DFT results

rearranged variant of OH/a-InGaZnO<sub>4</sub> after 6.9 Br-for-OH substitutions per nm², 1.16 nm^2 surface supercell; r2SCAN+rVV10 (remark: a rebuilt layer, which a real surface needn't reach; one patch of a glass that a learned potential made); q_In from Bader analysis before modification, averaged over surface In that will bond to 3 added Br 1.98 e; mean net atomic charge (Bader) after modification, surface In with 3 added Br neighbours 1.73 e; mean In–O back-bond length before modification, for back bonds that stay intact, surface In bonded to 3 of the added Br 2.195 Å; mean bond distance from surface In carrying 3 added Br to its back-bonded O neighbors, intact bonds, after modification 2.172 Å
rearranged, otherwise clean β-Ga<sub>2</sub>O<sub>3</sub>(010) slab with HF adsorbed at an areal density of 5.1 nm⁻², 1.37 nm^2 surface supercell; r2SCAN+rVV10 (remark: a rebuilt layer, which a real surface needn't reach); q_Ga from Bader analysis before modification, averaged over surface Ga that will bond to 1 added F 1.92 e; mean net atomic charge (Bader) after modification, surface Ga with 1 added F neighbours 2.02 e; mean Ga–O back-bond length before modification, for back bonds that stay intact, surface Ga bonded to 1 of the added F 1.968 Å; mean bond distance from surface Ga carrying 1 added F to its back-bonded O neighbors, intact bonds, after modification 1.907 Å
rearranged, initially bare monoclinic HfO<sub>2</sub>(001) surface in which 2.8 O atoms per nm² have each been replaced by 2 F, 1.05 nm^2 surface supercell; r2SCAN+rVV10; q_Hf from Bader analysis before modification, averaged over surface Hf that will bond to 2 added F 2.65 e; mean net atomic charge (Bader) after modification, surface Hf with 2 added F neighbours 2.74 e; mean Hf–O back-bond length before modification, for back bonds that stay intact, surface Hf bonded to 2 of the added F 2.091 Å; mean bond distance from surface Hf carrying 2 added F to its back-bonded O neighbors, intact bonds, after modification 2.093 Å
HF-dosed SiO<sub>2</sub> (0001) surface (α-quartz, initially 9.7 geminal Si-OH per nm²) after adsorption of 2.8 HF per nm², 1.44 nm^2 surface supercell; r2SCAN+rVV10; q_Si from Bader analysis before modification, averaged over surface Si that will bond to 1 added F 3.35 e; mean net atomic charge (Bader) after modification, surface Si with 1 added F neighbours 3.36 e; mean Si–O back-bond length before modification, for back bonds that stay intact, surface Si bonded to 1 of the added F 1.620 Å; mean bond distance from surface Si carrying 1 added F to its back-bonded O neighbors, intact bonds, after modification 1.610 Å
AlN(0001), with NH2 on three in four of the top Al atoms and NH3 on the rest, after replacing 1.0 NH2 per nm² by Cl, 1.00 nm² cell; r2SCAN+rVV10 (remark: the polar slab has an unscreened field); q_Al from Bader analysis before modification, averaged over surface Al that will bond to 1 added Cl 2.50 e; mean net atomic charge (Bader) after modification, surface Al with 1 added Cl neighbours 2.49 e; mean Al–N back-bond length before modification, for back bonds that stay intact, surface Al bonded to 1 of the added Cl 1.898 Å; mean bond distance from surface Al carrying 1 added Cl to its back-bonded N neighbors, intact bonds, after modification 1.871 Å
hydroxylated rutile SnO2(110), with 4.7 terminal OH and 4.7 bridging OH per nm², after replacing 0.8 OH per nm² by F, 1.29 nm² cell; r2SCAN+rVV10 (remark: sensitive to the slab's thickness); q_Sn from Bader analysis before modification, averaged over surface Sn that will bond to 1 added F 2.60 e; mean net atomic charge (Bader) after modification, surface Sn with 1 added F neighbours 2.65 e; mean Sn–O back-bond length before modification, for back bonds that stay intact, surface Sn bonded to 1 of the added F 2.078 Å; mean bond distance from surface Sn carrying 1 added F to its back-bonded O neighbors, intact bonds, after modification 2.068 Å
Cl-terminated Si<sub>0.5</sub>Ge<sub>0.5</sub>(100)-(2×1) (one Cl per dimer atom) after adsorption of 6.5 O atoms/nm², 1.23 nm^2 surface supercell; r2SCAN+rVV10 (remark: a rebuilt layer, which a real surface needn't reach; one random arrangement of the alloy); q_Si from Bader analysis before modification, averaged over surface Si that will bond to 1 added O 0.48 e; mean net atomic charge (Bader) after modification, surface Si with 1 added O neighbours 1.37 e; mean bond distance ⟨r⟩ before surface treatment for the surviving backbonds to Ge and Si of a surface Si atom to which the treatment attaches 1 O 2.395 Å; ⟨d⟩ after modification (intact back bonds to Ge and Si, surface Si with 1 added O) 2.376 Å
copper (100) surface, bare before adsorption, with 15.8 × 10¹⁴ Cl atoms/cm² adsorbed, 1.01 nm^2 surface supercell; r2SCAN+rVV10 (remark: a rebuilt layer, which a real surface needn't reach); average Bader charge before modification on lifted surface Cu bonded to 3 added Cl -0.02 e; ⟨q<sub>Bader</sub>⟩ after modification, lifted surface Cu bonded to 3 added Cl 0.67 e; avg. d(Cu–Cu) of intact backbonds before modification (lifted surface Cu bound to 3 added Cl) 2.518 Å; average length of the intact Cu–Cu back bonds after surface modification, for a lifted surface Cu bonded to 3 added Cl 2.608 Å
α-Al<sub>2</sub>O<sub>3</sub>(0001) following HBr adsorption on the bare surface to θ = 0.7 nm⁻², 1.37 nm^2 surface supercell; r2SCAN+rVV10; q_O from Bader analysis before modification, averaged over surface O that will bond to 1 added H -1.71 e; mean net atomic charge (Bader) after modification, surface O with 1 added H neighbours -1.52 e; mean O–Al back-bond length before modification, for back bonds that stay intact, surface O bonded to 1 of the added H 1.791 Å; mean bond distance from surface O carrying 1 added H to its back-bonded Al neighbors, intact bonds, after modification 1.953 Å
wurtzite-phase ZnO(0001), hydroxylated at 5.6 bridging OH per nm², with a subsequently adsorbed load of 0.9 HCl per nm², 1.08 nm^2 surface supercell; r2SCAN+rVV10 (remark: a rebuilt layer, which a real surface needn't reach; the polar slab has an unscreened field); q_O from Bader analysis before modification, averaged over surface O that will bond to 1 added H -1.25 e; mean net atomic charge (Bader) after modification, surface O with 1 added H neighbours -1.27 e; mean O–Zn back-bond length before modification, for back bonds that stay intact, surface O bonded to 1 of the added H 2.091 Å; mean bond distance from surface O carrying 1 added H to its back-bonded Zn neighbors, intact bonds, after modification 2.010 Å
β-Si3N4(0001) with 6.0 F and 6.0 NH per nm², after replacing 2.7 N per nm² by 3 F each, 1.50 nm² cell; r2SCAN+rVV10 (remark: a rebuilt layer, which a real surface needn't reach; this coverage is unstable against its neighbours, or a lower structure was missed); q_Si from Bader analysis before modification, averaged over surface Si that will bond to 1 added F 3.23 e; mean net atomic charge (Bader) after modification, surface Si with 1 added F neighbours 3.27 e; mean Si–N back-bond length before modification, for back bonds that stay intact, surface Si bonded to 1 of the added F 1.731 Å; mean bond distance from surface Si carrying 1 added F to its back-bonded N neighbors, intact bonds, after modification 1.739 Å
initially bare (110)-oriented rutile TiO<sub>2</sub> after a surface uptake of 0.9 × 10¹⁴ HF/cm², 1.15 nm^2 surface supercell; r2SCAN+rVV10 (remark: sensitive to the slab's thickness); q_Ti from Bader analysis before modification, averaged over surface Ti that will bond to 1 added F 2.33 e; mean net atomic charge (Bader) after modification, surface Ti with 1 added F neighbours 2.40 e; mean Ti–O back-bond length before modification, for back bonds that stay intact, surface Ti bonded to 1 of the added F 1.911 Å; mean bond distance from surface Ti carrying 1 added F to its back-bonded O neighbors, intact bonds, after modification 2.005 Å
initially bare Pd(110), after adsorbing 14.0 Cl per nm², 0.86 nm² cell; r2SCAN+rVV10 (remark: a rebuilt layer, which a real surface needn't reach; its electronic state is in doubt; r2SCAN+rVV10's magnetism here may be an artefact); average Bader charge before modification on lifted surface Pd bonded to 4 added Cl -0.02 e; ⟨q<sub>Bader</sub>⟩ after modification, lifted surface Pd bonded to 4 added Cl 0.70 e
ruthenium (0001) surface, bare before adsorption, with 4.0 × 10¹⁴ F atoms/cm² adsorbed, 0.76 nm^2 surface supercell; r2SCAN+rVV10; q_Ru from Bader analysis before modification, averaged over surface Ru that will bond to 1 added F -0.06 e; mean net atomic charge (Bader) after modification, surface Ru with 1 added F neighbours 0.16 e; starting mean length of the surviving Ru–Ru back bonds at surface Ru to which 1 added F will be bonded 2.656 Å; average length of the unbroken Ru–Ru back bonds after surface modification, for surface Ru atoms with 1 added F attached 2.657 Å
pristine MgO(100) after adsorption of 2.8 HBr/nm², 1.41 nm^2 surface supercell; r2SCAN+rVV10 (remark: a rebuilt layer, which a real surface needn't reach); average Bader charge before modification on lifted surface Mg bonded to 4 added Br 1.74 e; ⟨q<sub>Bader</sub>⟩ after modification, lifted surface Mg bonded to 4 added Br 1.71 e; Mg–O bond length before modification, averaged over the intact back bonds of raised surface Mg bonded to 4 added Br 2.098 Å; average post-modification Mg–O bond distance over the unbroken backbonds of lifted surface Mg coordinated to 4 added Br 2.037 Å
H-terminated Si(111) (one H per top Si atom) with 2.6 HF per nm² adsorbed, 1.15 nm^2 surface supercell; r2SCAN+rVV10 (remark: a rebuilt layer, which a real surface needn't reach); average Bader charge before modification on lifted surface Si bonded to 3 added F -0.01 e; ⟨q<sub>Bader</sub>⟩ after modification, lifted surface Si bonded to 3 added F 2.10 e; avg. d(Si–Si) of intact backbonds before modification (lifted surface Si bound to 3 added F) 2.346 Å; average length of the intact Si–Si back bonds after surface modification, for a lifted surface Si bonded to 3 added F 2.321 Å
initially clean m-ZrO<sub>2</sub>(-111) with an adsorbed HF density of 6.8 × 10¹⁴ cm⁻², 1.33 nm^2 surface supercell; r2SCAN+rVV10 (remark: a rebuilt layer, which a real surface needn't reach); q_O from Bader analysis before modification, averaged over surface O that will bond to 1 added H -1.36 e; mean net atomic charge (Bader) after modification, surface O with 1 added H neighbours -1.32 e; mean O–Zr back-bond length before modification, for back bonds that stay intact, surface O bonded to 1 of the added H 2.212 Å; mean bond distance from surface O carrying 1 added H to its back-bonded Zr neighbors, intact bonds, after modification 2.288 Å
initially bare cubic TaN(100), after adsorbing 2.6 O per nm², 0.77 nm² cell; r2SCAN+rVV10 (remark: a rebuilt layer, which a real surface needn't reach; r2SCAN+rVV10's magnetism here may be an artefact; the starting surface has a lower form); q_Ta from Bader analysis before modification, averaged over surface Ta that will bond to 1 added O 1.90 e; mean net atomic charge (Bader) after modification, surface Ta with 1 added O neighbours 2.46 e; mean Ta–N back-bond length before modification, for back bonds that stay intact, surface Ta bonded to 1 of the added O 2.220 Å; mean bond distance from surface Ta carrying 1 added O to its back-bonded N neighbors, intact bonds, after modification 2.232 Å
aluminum (111) surface, bare before adsorption, with 4.8 × 10¹⁴ F atoms/cm² adsorbed, 0.83 nm^2 surface supercell; r2SCAN+rVV10 (remark: a rebuilt layer, which a real surface needn't reach); average Bader charge before modification on lifted surface Al bonded to 4 added F 0.01 e; ⟨q<sub>Bader</sub>⟩ after modification, lifted surface Al bonded to 4 added F 2.62 e
pristine GaAs(110) after adsorption of 2.2 HF/nm², 1.35 nm^2 surface supercell; r2SCAN+rVV10; q_As from Bader analysis before modification, averaged over surface As that will bond to 1 added H -0.63 e; mean net atomic charge (Bader) after modification, surface As with 1 added H neighbours -0.31 e; mean As–Ga back-bond length before modification, for back bonds that stay intact, surface As bonded to 1 of the added H 2.435 Å; mean bond distance from surface As carrying 1 added H to its back-bonded Ga neighbors, intact bonds, after modification 2.461 Å
initially clean (100) surface of TiN after 8.4 N per nm² have each been replaced by 2 O, 0.71 nm^2 surface supercell; r2SCAN+rVV10 (remark: a rebuilt layer, which a real surface needn't reach); q_Ti from Bader analysis before modification, averaged over surface Ti that will bond to 1 added O 1.78 e; mean net atomic charge (Bader) after modification, surface Ti with 1 added O neighbours 1.91 e; mean Ti–N back-bond length before modification, for back bonds that stay intact, surface Ti bonded to 1 of the added O 2.110 Å; mean bond distance from surface Ti carrying 1 added O to its back-bonded N neighbors, intact bonds, after modification 2.110 Å
H-covered NiAl(110) at a coverage of 4.3 H atoms/nm², starting from the clean surface, 0.92 nm^2 surface supercell; r2SCAN+rVV10; q_Al from Bader analysis before modification, averaged over surface Al that will bond to 1 added H 1.51 e; mean net atomic charge (Bader) after modification, surface Al with 1 added H neighbours 1.68 e; mean Al–Ni back-bond length before modification, for back bonds that stay intact, surface Al bonded to 1 of the added H 2.508 Å; mean bond distance from surface Al carrying 1 added H to its back-bonded Ni neighbors, intact bonds, after modification 2.489 Å
4H-SiC(0001), with one H on each top Si atom, after adsorbing 6.1 HCl per nm², 0.98 nm^2 surface supercell; r2SCAN+rVV10 (remark: a rebuilt layer, which a real surface needn't reach; on the hexagonally stacked one of this polytype's two terraces); q_C from Bader analysis before modification, averaged over surface C that will bond to 1 added H -2.89 e; mean net atomic charge (Bader) after modification, surface C with 1 added H neighbours -2.20 e; mean C–Si back-bond length before modification, for back bonds that stay intact, surface C bonded to 1 of the added H 1.883 Å; mean bond distance from surface C carrying 1 added H to its back-bonded Si neighbors, intact bonds, after modification 1.866 Å